| Formula | Space group | Case | Functional | Calculated VBM–CBM gap [eV] | measured |
|---|---|---|---|---|---|
| cubic perovskite BaTiO3 | - | -2.4% (001) biaxial strain | GW (G0W0@PBEsol) | 3.2 | unstrained BaTiO3 (Pm-3m): band gap 3.41 eV (thermal gap from high-temperature equilibrium conductivity (above 600 C), conductivity minimum vs PO2) |
| Ga2NSb | P3m1 | - | revTPSS | 0.0 | - |
| cubic SrTiO3 | Pm-3m | +3% (001) biaxial strain | GW (G0W0@LDA) | 3.2 | unstrained SrTiO3 (Pm-3m): band gap 3.2 eV (bulk) |
| wurtzite GaN | P63mc | -1.5% uniaxial strain along [0001] | HSE06@PBE | 3.3 | unstrained GaN (wurtzite, P63mc): band gap 3.39 eV (298 K) |
| In3GaSbP3 | R3m | -1.5% (0001) biaxial strain | HSE06 | 0.8 | - |
| W2Mo2Se5Te3 | P3m1 | uniaxial strain ∥ [11-20]: -3% | r2SCAN+rVV10 | 0.3 | - |
| Mg3ReH7 | P63/mmc | - | PBEsol | 2.6 | - |
| TiSnS4 | P-3m1 | +2.4% (0001) biaxial strain, out-of-plane dimension fixed | PBEsol0 | 1.7 | - |
| Cs2KInI6 | Fm-3m | - | HSE06@PBE | 2.1 | - |
| SrBr2 | Fm-3m | on the lattice of SrCl2 | GW (G0W0@PBE) | 6.4 | - |
| BaSeO4 | F-43m | - | PBE0@PBE | 6.1 | - |
| Zn4ZrSb2As2 | P4/mmm | +1.5% (001) biaxial strain | PBE | 0.0 | - |